crystal & case & theory & remark & ε(+1/0) − E$_{VBM}$ of bixbyite In$_{2}$O$_{3}$ [eV] & transition level below conduction band of bixbyite In2O3 (+1/0) [eV] & (+1/0) charge transition level above the a-Al$_{2}$O$_{3}$ VBM [eV] & E$_{c}$ − E(+1/0), amorphous Al$_{2}$O$_{3}$ [eV] \\
\hline
hydrogen interstitial (H_i) in the vicinity of the bixbyite In$_{2}$O$_{3}$(001)–amorphous Al$_{2}$O$_{3}$ interface & 1.2 Å into the amorphous Al2O3 from interface 1, bonded to 1 O at charge +1, bonded to 2 In at charge -1 & HSE06 & one site in one model; one charge is only metastable; this method missed its lab check & 5.83 & -3.23 & 5.96 & -0.52 \\